First-principles data

compound & space group & system & functional & remark & result \\
\hline
α-AlF3(01-12) at its fivefold site & - & top Al atom (originally bonded to 5 F) carrying 3 CH3COO (the surface has 3 F fewer), 1.92 nm² cell & r²SCAN+rVV10 & a state may be metastable & Bader net atomic charge (NAC) of Al 2.64 e; overall QTAIM (Bader) charge of the ligands -2.53 e; outward shift of the Al atom 0.45 Å; minimum Al-surface bond length 1.75 Å; number of unbroken bonds between the Al atom and the surface 3 \\
silicon carbodiimide nitride & Aea2 & substitutional aluminum impurity at the carbon site & r²SCAN & - & net atomic charge of Al from Bader analysis, defect charge state -3 2.37 e \\